DFT results

ordered W0.5Mo0.5S2 in P-6m2, no. 187, -2% [11-20] uniaxial strain
functional: r²SCAN+D3(BJ)
remark: without LO-TO splitting
highest-frequency Γ mode without LO–TO splitting: 478 cm^-1